DFT results

SrZnF4 (space group I41/a) by r²SCAN -> theoretical VBM–CBM gap 5.9 eV
Ni4In3Sn3 (space group No. 156) by GGA-PBEsol -> formation energy per atom -0.2 eV atom⁻¹
Ir3CuAl6 (space group No. 156) by MACE-MPA-0 (machine-learned potential) -> formation energy per atom -0.7 eV atom⁻¹
Y5Ga3 (space group P63/mcm) by r²SCAN -> formation energy per atom -0.6 eV atom⁻¹
NbRu2Ni (space group No. 123) by OFR2 -> DOS near EF (about ±0.2 eV) 0.831 states/eV per atom, Fermi-surface average of vF 4.260 10⁵ m/s
ordered In0.2Ga0.8N (space group No. 8) by GGA-PBEsol -> direction-averaged hole mass mh (harmonic mean) 0.302 m_0
C2CuN2Se2 (space group No. 14), on the lattice of C2HgN2Se2 by rVV10 -> DOS near EF (about ±0.4 eV) 0.435 states/eV per atom, spin polarization ratio near the Fermi energy -8.16 %, maximum site-projected spin moment 0.155 μB
Ba3Mn2O5 (space group No. 71) by GGA-PBEsol -> formation energy per atom -2.2 eV atom⁻¹
FeIr2Zn (space group No. 123), +1% biaxial strain in the (001) plane by MVS -> DOS near EF (about ±0.4 eV) 0.637 states/eV per atom, spin polarization ratio near the Fermi energy -2.81 %, maximum site-projected spin moment 3.161 μB
Mg4CuGa (space group I422) by r²SCAN -> unit-cell edge length a 6.581 Å, lattice constant c 5.208 Å, D_calc 3.394 g cm⁻³, ⟨dNN⟩ 2.724 Å, distance from gallium to the closest atom in its first coordination shell 2.604 Å, distance from Ga to its farthest first-shell neighbor 2.784 Å
GaAlPAs (space group No. 156) by GGA-PBEsol (remark: without LO-TO splitting) -> maximum zone-center phonon frequency (no LO-TO splitting) 419 cm^-1
CaLiAs (space group No. 187) by GGA-PBEsol -> volume 21 A^3/atom
C14H18Ag2Cl4N2 (space group No. 12) by rVV10 -> theoretical smallest valence-to-conduction band gap at the same k-point 0.499 eV
cubic Laves phase NbCr2 by GGA-PBEsol -> DOS near EF (about ±0.2 eV) 1.172 states/eV per atom
KClF6 (space group No. 166) by GGA-PBEsol (remark: doubtful) -> electron band mass 1.84 m_0
Au2CdGeS4 (space group No. 121) by HSE -> theoretical smallest valence-to-conduction band gap at the same k-point 0.621 eV, direction-averaged hole mass mh (harmonic mean) 0.232 m_0
Ca2Al2Se3Te2 (space group No. 164) by rev-vdW-DF2 -> volume 29 A^3/atom
V3Ta4 (space group No. 148) by r²SCAN -> theoretical VBM–CBM gap 0.0 eV
Pd2NiSi4 (space group No. 12), +0.8% uniaxial strain along [100] by MACE-MPA-0 (machine-learned potential) -> strain-induced change in total energy 0.202 meV/atom, uniaxial stress (tension positive) 0.545 GPa
Fe6IrSi (space group R-3m), on the lattice of Fe6IrGa by r²SCAN+rVV10 -> DOS near EF (about ±0.2 eV) 0.618 states/eV per atom, spin polarization ratio near the Fermi energy -37.96 %, maximum site-projected spin moment 2.965 μB
Na2VS2F (space group C2/m) by DFT-LDA -> net spin moment 0.0 μB/atom
C6N6O3 (space group P21) by HSE06+D3(BJ) -> theoretical smallest valence-to-conduction band gap at the same k-point 3.922 eV
CsHgScCl6 (space group No. 149) by PET-OMat-S (machine-learned potential) -> shear modulus (VRH average) 3.77 GPa, VRH-averaged elastic modulus E 10.39 GPa, C11 26.08 GPa, C12 16.62 GPa, C13 7.46 GPa, C33 18.84 GPa
Ti4Si3O (space group No. 65) by MACE-MPA-0 (machine-learned potential) (remark: without LO-TO splitting) -> maximum zone-center phonon frequency (no LO-TO splitting) 399 cm^-1
CsK2MnS4 (space group No. 121) by HSE -> maximum site-projected spin moment 2.495 μB
Ag5FCl4 (space group No. 139), -1.2% biaxial strain in the (001) plane by PET-OMAD-S (machine-learned potential) -> volume 20 A^3/atom
TiP-type HfAs (space group No. 194), +3% biaxial strain in the (0001) plane by r²SCAN (remark: doubtful: two programs disagree under PBEsol) -> absorption index k at 589 nm 2.614
TaCo (space group No. 62) by vdW-DF-C09 (remark: doubtful: it includes the strain energy of another functional's geometry) -> formation energy per atom -0.3 eV atom⁻¹
CdSbTe2Cl (space group No. 12) by MACE-MPA-0 (machine-learned potential) -> volume 34 A^3/atom
Al3Sb2As (space group No. 63), +2.4% uniaxial strain along [001] by mBEEF -> DOS near EF (about ±0.4 eV) 0.338 states/eV per atom
Zn2TiO4 (space group P4322) by r²SCAN -> formation energy per atom -2.4 eV atom⁻¹; vs experiment: formation enthalpy = -1649.8 kJ/mol (tetragonal, 298 K)
V3W2C2N3 (space group No. 160) by N12 -> DOS near EF (about ±0.2 eV) 0.657 states/eV per atom